formula, space group, system, functional, remark, result
diamond cubic silicon, -, "Au–Na complex (Au_Si–Na_i), charge +1, spin 1/2, about Cs symmetry, nucleus: Si with 4 Si at 2.33 to 2.36 Å, 2.33 Å from the atom with the most spin, mean of 2 alike", DD-PBE0 on HSE06 geometries, the ground state is unsure; the isotropic part lacks core polarization, ²⁹Si Fermi contact term -5.83 MHz; b(²⁹Si) (A∥ = a + 2b) -4.00 MHz
wurtzite GaN, P63mc, "Mn on Ga's site next to Si on Ga's site, in its lowest form at each charge", DD-r²SCAN, not checked against measurements, "relaxation volume of the defect with charge 0 -1.1 Å³; formation energy sensitivity to equibiaxial tensile strain in the (001) plane for the defect with charge 0, ∂E_form/∂ε 30 meV/%; strain coefficient of the formation energy for uniaxial stress along [100], tension positive, charge state q = 0 10 meV/%"
near-interfacial oxygen vacancy in the SiO2/Si(001) system, -, "distance to interface 2 = 3.1 Å, in a-SiO2, Si coordination number 2", HSE06 hybrid DFT, one site in one model; shallow levels aren't counted, defect charge stable across the Si bandgap 0.00 e
surface reaction CH3CH2I_ads → CH2CH2I_ads + H_ads on Mo(110) with 10.7 × 10¹⁴ cm⁻² of preadsorbed O, -, supercell area of 1.12 nm², rev-vdW-DF2, "the layer has a lower arrangement that the search missed; the barrier may be too high, as the path starts above the reactants' lowest state; the layer rearranges into a higher form than its reference, and a lower one may exist; further bonds break past the saddle", C-H separation at the saddle point for the dissociating bond 1.63 Å; magnitude of the TS imaginary frequency with the slab atoms held fixed 786 1/cm; total net Bader charge of the adsorbed species in the TS geometry -0.17 e; E_ZPE(TS) − E_ZPE(IS) -0.14 eV
O vacancy with added S near the interface of SiO2 on the polar faces of 4H-SiC, -, "depth 0.7 Å from interface 2 into amorphous SiO2, 4H-SiC C face (000-1)", HISS, one site in one model; not checked against measurements, "Eb(S) at constant q = +1 (vs. free S atom, Eb > 0 means bound) 4.04 eV; Eb(S) at constant q = 0 (vs. free S atom, Eb > 0 means bound) 3.49 eV; Eb(S) at constant q = -1 (vs. free S atom, Eb > 0 means bound) 3.22 eV; Eb(S) (free-atom reference, EF = EV of 4H-SiC, positive if bound) 3.77 eV; Eb vs. free S atom (EF = Ev + Eg/2 in 4H-SiC, > 0 if bound) 3.49 eV; sulfur binding energy referenced to the isolated atom in the n-type limit (Fermi energy at the CBM of 4H-SiC, positive if favorable) 3.49 eV"
rutile tin dioxide, "P42/mnm, No. 136", "P dopant on an O site (P_O), q = +3, P displaced from the lattice site on relaxation, similar to a vacancy–interstitial complex", r2SCAN meta-GGA, -, on-site force constant of P along the softest direction 20.9 eV/Å²; on-site IFC of P (intermediate axis) 24.7 eV/Å²; maximum principal value of the onsite force-constant tensor Φii of the phosphorus atom 30.9 eV/Å²
reactant complex of the gas-phase abstraction Cu(Me-amd) + OH → Cu(CH3NC(CH2)NCH3) + H2O, -, "doublet; Me-amd: N,N'-dimethylacetamidinate", r²SCAN-D4//ωB97X-D3(BJ), not checked against measurements, enthalpy relative to the separated reactants at 298 K -324.6 kJ/mol
amorphous In-Ga-O with In:Ga = 1:1, -, "O atom (bonded to 4 In; to 3 In without the defect; 3.73 Å from the defect) at interstitial H (charge -1; as a hydroxyl; nearest metals Ga at 2.4 Å, In at 2.5 Å, In at 2.6 Å, Ga at 2.6 Å and Ga at 2.8 Å)", r2SCAN meta-GGA, "not checked against measurements; a learned potential made the glass; it may ionize in a larger cell; metals trap two of the electrons, and in HSE06 such forms are almost never as stable as charge +1; includes a lasting rearrangement of the glass; without the cell's charged background, about 0.2 eV higher per unit of positive charge; with the core hole its sign may differ", "initial-state O 1s binding energy relative to the average for oxygen in the defect-free film -0.38 eV; O 1s binding energy shift without final-state effects, relative to the same atom in the absence of the defect 0.07 eV"
single N-for-O substitution in an amorphous InGaZnO4 model obtained by cooling at 270 K ps⁻¹, -, "former O site (originally 2 × Ga at 1.87/1.92 Å, 1 × In at 2.18 Å, 1 × Zn at 2.22 Å)", HSE06 (relaxed in HSE06), "a learned potential made the glass; not checked against measurements, and a related check on crystals missed; the RPA puts such levels lower in energy; one site in one model; may include the glass's own relaxation; includes a lasting rearrangement of the glass", (1-/1+) CTL below the CBM 0.78 eV
β-gallium oxide, "C2/m, No. 12", "W dopant on a Ga site (W_Ga), charge 0, spin 3/2, on the Ga site with 6 O at a mean 2.00 Å, about Cs symmetry, nucleus: W with 6 O at 2.07 to 2.14 Å, part of the defect and with the most spin", HSE06 hybrid DFT, "transition-metal guests' couplings missed their lab check; the orbital term is left out, and may be large; the isotropic part lacks core polarization; in a test radical the isotropic part was over 25% off the all-electron value", anisotropic ¹⁸³W hyperfine coupling constant b (A∥ = a + 2b) 0.83 MHz
amorphous SiO2 with 4.1 OH per nm², -, "reaction O-H* + O-Al(OMe)2* → (O)2Al(OMe)* + MeOH (later ligand exchange; following O-H* + Al(OMe)3 → O-Al(OMe)2* + MeOH; the grafted Al is bonded to one O and one OH of the surface), 1.45 nm² cell", transition-state theory on HSE06-D3(BJ)//r²SCAN+rVV10 with a ωB97M-V cluster correction, r2SCAN+rVV10 missed its lab check on barriers; one patch of a glass that a learned potential made; the products lie above the transition state, lg(k/s⁻¹) for passage through the transition state at 100 °C 11.7; lg(k/s⁻¹) for passage through the transition state at 200 °C 11.9; lg(k/s⁻¹) for passage through the transition state at 300 °C 12.1
the reaction Ir(CH2CHCH2)(CO)3* → Ir(CH2CHCH)(CO)3* + H* on Ir(111), -, -, RPBE//rev-vdW-DF2, "a bond is so stretched that an adsorbate may be little more than its pieces; a ligand is bound by another atom than usual; the barrier may be far too high, as the path may not begin at the reactant's lowest pose; it probably has a faster way to split", activation energy from the adsorbed reactant 0.83 eV
NbC, Fm-3m, "Na migration by the vacancy mechanism, on Nb's site, paired with a vacancy of Nb", PBEsol on r²SCAN geometries, not checked against measurements; the ideal crystal is unstable in this method; an upper bound; activation energies built on it missed their lab check, "activation energy for migration in three dimensions 4.30 eV; highest transition-state energy among the impurity hops, referenced to the ground-state impurity–vacancy complex 2.81 eV"
rutile TiO2 with 1 Zn for Ti and 2 F for O in 16 formula units, -, "lowest arrangement found, stress-free, space group C2/m, the ideal rutile cell's axes a ≤ b", DFT-LDA, not checked against measurements; functionals disagree on whether it's polar; undoped rutile TiO2 comes out much too soft; includes local shifts around the defects, P_ion (formal charges) 0.0 μC cm⁻²
"thermal ALD of Ru on Ru(10-11) from Ru(Me-amd)2(CO)2, then O2", -, "doses: 10 Pa for 2 s then 100 Pa for 10 s, with 5 s purges, Me-amd: N,N'-dimethylacetamidinate", a mean-field microkinetic model on r²SCAN+rVV10//rev-vdW-DF2 (worse than guessing on published processes), "this model missed its lab check; the precursor already loosens a ligand as it lands; the model has no sink for the precursor's carbon, so any that stays limits growth; no sign that the precursor is stable; saturation is unsure, as dense layers rebuild the surface", upper temperature limit of the ALD window (scanned from 50 to 400 °C) 400 °C
baddeleyite-type hafnium oxide, -, "Y–Zr complex (Y_Hf–Zr_Hf), charge 0, spin 1/2, about C1 symmetry, nucleus: O with 3 Hf at 2.04 to 2.16 Å, 2.74 Å from the atom with the most spin", PBEsol on HSE06 geometries, -, isotropic hyperfine parameter a for ¹⁷O -6.45 MHz; ¹⁷O anisotropic hfi parameter (A∥ − a)/2 -13.8 MHz; ¹⁷O quadrupolar coupling constant CQ -1.35 MHz; net spin within the atom's Voronoi cell 0.089 electrons
amorphous In-Ga-Zn oxide (In:Ga:Zn = 10:1:1), -, "O atom (bonded to 2 In and 1 Ga; 2.51 Å from the defect) at interstitial H (charge -1; as H on metal; nearest metals In at 1.8 Å, Ga at 2.3 Å, In at 2.9 Å, In at 2.9 Å and In at 3.7 Å)", r2SCAN meta-GGA, such values missed their lab check; a learned potential made the glass; usually not the lowest form at this charge, NQCC C_Q for ¹⁷O 5.06 MHz; EFG asymmetry parameter η 0.59
reaction TiCpCl* → TiCl* + (Cp)* on Si/Ti-terminated C54-TiSi2(131) (axes a < b < c), -, -, RPBE//rev-vdW-DF2, the saddle has no imaginary mode on a rigid slab; the surface itself rearranges; DFT didn't follow the whole path, activation energy from the adsorbed reactant 1.52 eV
amorphous Ga-Zn-O with Ga:Zn = 1:2, -, "Zn atom (bonded to 4 O; to 5 O without the defect; 2.26 Å from the defect) at an O vacancy (charge +2; the missing O was bonded to 1 Ga and 3 Zn; nearest metals Ga at 1.8 Å, Zn at 2.2 Å, Zn at 2.3 Å, Zn at 2.3 Å and Zn at 3.1 Å)", HSE06 on r²SCAN geometries, such values missed their lab check; a learned potential made the glass, ⁶⁷Zn NMR quadrupolar coupling parameter C_Q 32.9 MHz
4H-silicon carbide, -, "Cl–H complex (Cl_C–H_i), at the h site of C, total magnetic moment 0 μ_B for q = 0 and 1 μ_B for q = -1", r2SCAN meta-GGA, depends on the cell's size, mass-weighted displacement ΔQ between charge states 0 and -1 1.45 amu^½ Å; maximum atomic displacement between charge states 0 and -1 0.25 Å
gaseous SiF(NH2)3, -, name: triaminofluorosilane, binary-encounter-Bethe (BEB) theory on G0W0 levels//ωB97X-D3(BJ), not checked against measurements, "σ_ion (total, electron impact, 10 eV) 0.0268 Å²; σ_ion (total, electron impact, 12 eV) 0.504 Å²; σ_ion (total, electron impact, 15 eV) 1.48 Å²; σ_ion (total, electron impact, 20 eV) 3.78 Å²; σ_ion (total, electron impact, 30 eV) 7.53 Å²; σ_ion (total, electron impact, 50 eV) 11.0 Å²"
bare (1-102) surface of α-Al2O3, -, "ordered monolayer of the carboxylic acid C19H38O2 (R-COOH → RCOO* + H*, R = octadecyl, H* on a surface anion), 4.11 molecules per square nanometre, with 1 in the computational cell", rev-vdW-DF2, this kind of calculation missed its lab check, "molecular layer thickness, taken as the vertical distance from the uncoated surface's top atom to the layer's top atom, H not counted 17.7 Å"
amorphous oxide with a metal composition of In:Ga:Zn = 1:2:1, -, "O atom (neighbours Ga at 1.85 Å (which has 4 O), Ga at 1.86 Å (4 O), Zn at 2.00 Å (4 O); 3.36 Å from the defect) at an O vacancy (charge +2; the missing O was bonded to 2 Ga and 1 Zn; nearest metals Zn at 2.1 Å, Ga at 2.3 Å, Ga at 2.9 Å, Ga at 3.0 Å and Zn at 3.7 Å)", HSE06 ΔSCF on r²SCAN geometries, "not checked against measurements; a learned potential made the glass; without the cell's charged background, about 0.2 eV higher per unit of positive charge", XPS chemical shift ΔEb of the O 1s level relative to its mean in the defect-free film 0.15 eV
the aqueous cleavage of the Si-F bond of Si(OH)3-F by acid hydrolysis with H3O⁺, -, "2 further explicit waters, etchant at 1 mol/L, associative path", PBE0-D3(BJ)/SMD//B3LYP-D4, "this method missed its lab check; probably too high, as the hydronium must stay beside the bond", "ΔG‡(25 °C, largest rise from reactants or any earlier minimum) 88.6 kJ/mol; decadic logarithm of the Eyring–Polanyi rate per bond in s⁻¹ at 25 °C with etchant at 1 mol dm⁻³ -2.7"
reaction iPr-dad* → CH3CH(CH3)NCHCNCH(CH3)CH3* + H* on Co/Si-terminated CoSi2(110), -, "iPr-dad: 1,4-diisopropyl-1,4-diazabutadiene", rev-vdW-DF2, -, C-H separation at the saddle point for the dissociating bond 1.71 Å; magnitude of the TS imaginary frequency with the slab atoms held fixed 684 1/cm; total net Bader charge of the adsorbed species in the TS geometry -1.86 e; E_ZPE(TS) − E_ZPE(IS) -0.19 eV
zinc-blende gallium phosphide, "F-43m, No. 216", "Ni dopant on a Ga site (Ni_Ga), net magnetization 3 μB (q = 0), 2 μB (q = -1)", HSE06 hybrid DFT, such values missed their lab check, "energy released on relaxing charge state 0 from the equilibrium geometry of charge state -1 to its own 0.17 eV; electron–phonon coupling strength (Huang–Rhys factor) in charge state 0, from the geometry of charge state -1 8.1; ħω_eff, charge state q = 0, along the 0/-1 configuration coordinate 19 meV; energy released on relaxing charge state -1 from the equilibrium geometry of charge state 0 to its own 0.18 eV; electron–phonon coupling strength (Huang–Rhys factor) in charge state -1, from the geometry of charge state 0 8.4; ħω_eff, charge state q = -1, along the 0/-1 configuration coordinate 20 meV"
"gold (111) surface, bare before adsorption, with 27.5 × 10¹⁴ O atoms/cm² adsorbed", -, "removal of one surface atom as AuO(g), 0.87 nm² supercell", r²SCAN+rVV10, "not checked against measurements; a rebuilt layer, which a real surface needn't reach; an upper bound", "E_rem, lowest value among the sites found, any ligands sourced from the surface 5.21 eV"
amorphous oxide with a metal composition of In:Ga:Zn = 3:1:2, -, "Ga atom (bonded to 4 O; 3.33 Å from the defect) at an O vacancy holding one H (charge -1; as H on metal; the missing O was bonded to 1 In, 1 Ga and 2 Zn; nearest metals Ga at 2.0 Å, Zn at 2.1 Å, Zn at 2.1 Å, In at 2.5 Å and Ga at 3.3 Å)", HSE06 on r²SCAN geometries, "such values missed their lab check; a learned potential made the glass; it may ionize in a larger cell; metals trap two of the electrons, and in HSE06 such forms are almost never as stable as charge +1", nuclear quadrupole coupling constant C_Q of ⁷¹Ga 8.9 MHz
missing silicon atom near the interface of amorphous SiO2 grown on amorphous InGaZnO4, -, at a depth of 1.8 Å in amorphous SiO2 from interface 1, HSE06 hybrid DFT, one site in one model; includes a wider rearrangement of the stack; this method missed its lab check, "E(+2/+1) − EV, with EV of amorphous InGaZnO4 1.09 eV; E(+1/0) − EV, with EV of amorphous InGaZnO4 1.64 eV"
one Au atom adsorbed on the Cu(100) slab with an applied equibiaxial tensile strain of 3%, -, -, DFT (PBEsol), the same calculation in r2SCAN+rVV10 missed its lab check on metal adatoms, "Ead, free-atom reference (negative for exothermic adsorption) -3.717 eV"
tetragonal ordered AlSb0.5As0.5, "P-4m2, No. 115", "C dopant on a Sb site (C_Sb), ordered phase of the alloy", r²SCAN+rVV10 with HSE06 band edges + a hydrogenic model with r²SCAN's band mass, "spin-orbit coupling matters here, and is left out; this method missed its lab check", (1-/0) CTL above the VBM 0.05 eV; (1-/0) CTL below the CBM 1.28 eV
amorphous In-Ga-Zn oxide (In:Ga:Zn = 3:2:1), -, "Ga atom (bonded to 4 O; to 5 O without the defect; 2.04 Å from the defect) at an O vacancy (charge +2; the missing O was bonded to 2 In, 1 Ga and 1 Zn; nearest metals Ga at 2.0 Å, In at 2.1 Å, Zn at 2.2 Å, In at 2.2 Å and In at 3.4 Å)", r2SCAN meta-GGA, "not checked against measurements; a learned potential made the glass; without the cell's charged background, about 0.2 eV higher per unit of positive charge; with the core hole its sign may differ", "initial-state Ga 1s binding energy relative to the average for gallium in the defect-free film 0.14 eV; Ga 1s binding energy shift without final-state effects, relative to the same atom in the absence of the defect 0.03 eV"